DFT results

| Formula | Space group | Case | Method | Remark | Result |
|---|---|---|---|---|---|
| Be2Cl5Cs | C2 | - | LDA+SOC | doubtful | hole effective mass (harmonic mean over directions) 1.450 m_0 |
| IrRh2Zn | Cmmm | - | r2SCAN | - | transverse elastic wave velocity in the polycrystal 2.904 km s⁻¹; elastic Debye temperature θ_D 403.2 K |
| PbRh4Sn7 | P-43m | - | PBEsol+DMFT | - | computed electronic band gap 0.0 eV |
| ordered AlAs0.2Sb0.8 | R3m | under an applied pressure of 1.5 GPa | PBEsol | - | lowest optical phonon frequency at Γ (imaginary shown as negative) 36.42 1/cm; lattice thermal conductivity at 300 K, averaged over x, y and z 24.54 W/(m·K); κ_ph(300 K) perpendicular to the c axis 26.20 W/(m·K); lattice thermal conductivity (κ_xx + κ_yy + κ_zz)/3 at 300 K with one isotope per element 24.88 W/(m·K) |
| HgNa2S4Sn | I-4 | - | PBEsol | - | ⟨ε_∞⟩ 5.110; n_∞ (orientational average) 2.260 |
| Cu2GeSr | R-3m | keeping the SrCu2Sn lattice | LDA | - | mean density of states in a window of roughly ±0.2 eV centred on E_F 0.279 states/eV per atom; average band velocity magnitude at E_F 6.465 10⁵ m/s |
| In2Nb5Ti | I4/mmm | - | HSE06 | without LO-TO splitting | highest-frequency Γ mode without LO–TO splitting 255 1/cm |
| Y2InGaN4 | Amm2 | - | HSE06 | - | a-axis length 3.564 angstrom; b lattice parameter 7.137 angstrom; cell parameter along the c axis 9.855 angstrom; mass density 5.543 g/cm3; mean NN distance 2.098 angstrom |
| LaAuZnAl2 | I-4m2 | - | r2SCAN | - | ρλ along the c-axis 12.20 10⁻¹⁶ Ω m² |
| AgNa2O4P | I-42m | - | PBEsol | - | K_0 67 GPa |
| ordered K0.5Na0.5TlCl2 | P2/m | - | r2SCAN | - | hole effective mass (harmonic mean over directions) 1.104 m_0 |
| LuIr | P63/mmc | -1.2% uniaxial strain along [0001] | HSE06 | - | mean density of states in a window of roughly ±0.2 eV centred on E_F 0.593 states/eV per atom; average band velocity magnitude at E_F 3.500 10⁵ m/s; strain energy 1.099 meV per atom; tension-positive uniaxial stress -1.138 GPa |
| AlGaHf | Imma | - | optB86b-vdW | - | mean density of states in a window of roughly ±0.2 eV centred on E_F 0.324 states/eV per atom |
| CGe2Si2 | R3m | - | PBEsol | - | formation energy from the elements 0.4 eV per atom |
| AgNi2Sn | P63/mmc | - | r2SCAN | - | phonon-limited basal-plane resistivity at 300 K 8.399 μΩ cm; c-axis electron-phonon resistivity at 300 K 13.82 μΩ cm; electron-phonon coupling constant λ 0.323; electronic mean free path at T = 300 K 9.052 nm |
| RbKAg2Se2 | P-3m1 | - | PET-OMat-S+D3(BJ) (machine-learned potential) | - | volume per atom 28 Å^3/atom |
| MgSe2 | R-3m | (0001) biaxial strain, ε = +3.6% | HSE06 | without LO-TO splitting | highest-frequency Γ mode without LO–TO splitting 293 1/cm |
| BMn2 | I4/mcm | keeping the Co2B lattice | PBEsol | - | mean density of states in a window of roughly ±0.2 eV centred on E_F 0.916 states/eV per atom |
| N4Sc2SnZn | I-4 | - | PBEsol | - | static dielectric constant ε_0 12 |
| AuI4Rb5 | I4/mmm | - | LDA | - | c13 3.09 GPa; c33 42.98 GPa; c44 1.90 GPa; Poisson's ratio ν_H in the Hill approximation 0.336; isotropic aggregate V_P 2.396 km s⁻¹; transverse elastic wave velocity in the polycrystal 1.191 km s⁻¹ |
| BPd | Cmcm | - | HISS | - | mean density of states in a window of roughly ±0.2 eV centred on E_F 0.243 states/eV per atom; average band velocity magnitude at E_F 7.954 10⁵ m/s |
| ordered PbGe3.5Si0.5 | Imm2 | - | HSE06 | - | computed electronic band gap 0.0 eV |
| AsLiSn | P3m1 | - | r2SCAN+rVV10 | - | mass density 4.665 g/cm3; a-axis length 3.936 angstrom; cell parameter along the c axis 5.321 angstrom; average nearest-neighbor distance at the 6-coordinate As site 2.690 angstrom |
| ordered In0.25Ga0.75P0.25As0.75 | Pmm2 | - | r2SCAN | without LO-TO splitting | highest-frequency Γ mode without LO–TO splitting 346 1/cm |